DFT results

a-SiO$_2$ with 4.1 surface OH sites per nm², band of the O-H stretch of weakly hydrogen-bonded OH bonded to Hf and Si (one mode per cell) at the reacting site after the step (O)2HfCl2* + H2O → (O)2HfCl(OH)* + HCl (earlier: HfCl4 binds at O-H and loses Cl as HCl, then the grafted group loses Cl as HCl to another O-H), 1.5 nm² cell; DFT-PBEsol (remark: not checked against measurements; one small patch, and a learned potential made the glass; the product may have lower forms); I$_{IR}$ per cell (E ⊥ surface): 47 km/mol